Computed values

Crystal  Space group  Functional  Remark  Result
monoclinic ordered KI0.5Br1.5  C2/m  DFT-PBEsol  doubtful  hole mass (harmonic mean over directions) 2.517 m_e
Y5ScN6  C2/m  BEEF-vdW  doubtful: the gap is so narrow that the bands may be inverted  hole mass (harmonic mean over directions) 0.384 m_e
tetragonal Cd2Zn3S4Se  I-4m2  AM05  -  hole mass (harmonic mean over directions) 0.333 m_e
monoclinic MgY2HfO6  P2_1/c  DFT-PBEsol  -  hole mass (harmonic mean over directions) 1.172 m_e; shear modulus (Hill average) 79.26 GPa; Young's modulus (Hill average) 203.5 GPa; Poisson's ratio (Hill average) 0.284; longitudinal speed of sound in a polycrystal 6.301 km/s
triclinic Cs2AlGaC4O12  P-1  DFT (LDA)  doubtful  hole mass (harmonic mean over directions) 5.186 m_e
SrBe2PAs  I4mm  GLLB-SC  -  hole mass (harmonic mean over directions) 0.291 m_e
YVO4  I41/amd  LAK  -  hole mass (harmonic mean over directions) 4.269 m_e
monoclinic Cu2HfSe3  P2_1/m  r²SCAN+D3(BJ)  doubtful  hole mass (harmonic mean over directions) 0.781 m_e